{"formula": "Ta2SnCoO8", "sg": "C2/c", "xc": "r²SCAN+U", "magnetic moment [μB/atom]": 0.00}
{"formula": "TlI2", "sg": "P21/c", "xc": "r²SCAN+rVV10", "magnetic moment [μB/atom]": 0.00}
{"formula": "SnPd3Mg6", "sg": "P4/mmm", "xc": "r2SCAN", "magnetic moment [μB/atom]": 0.00}
{"formula": "AlW2Nb2C3", "sg": "P63/mmc", "xc": "r2SCAN", "magnetic moment [μB/atom]": 0.00}